- HfO3 [R-3m]: DFT-r2SCAN V/N 16.9 Å³ per atom